HISS predicts that a Si dangling bond (backed by two Si and one Ge, a model of the Pb1 centre) with added S near the interface of SiO₂ on Si₀.₇₅Ge₀.₂₅(001) strained to the silicon lattice (d_int = 1.0 Å (in Si₀.₇₅Ge₀.₂₅, from interface #1)) (remark: one site in one model; shallow levels aren't counted; a lower structure may be missing; the passivant also bonds to other atoms; its rebonding leaves an atom further out short of a bond; its depth differs with its charge) has a q(EF = E_VBM), Si₀.₇₅Ge₀.₂₅ of 1 e and a favored charge state under n-type-limit conditions, EF = EC of Si₀.₇₅Ge₀.₂₅ of -1 e. TASK predicts that a Si vacancy with added 3 H near the interface of pseudomorphic Si0.75Ge0.25 on Si(001) (3.4 Å into the Si from interface 1) (remark: one site in one model; shallow levels aren't counted) has a q(EF = E_VBM), Si₀.₇₅Ge₀.₂₅ of 0.00 e and a favored charge state under n-type-limit conditions, EF = EC of Si₀.₇₅Ge₀.₂₅ of -1 e.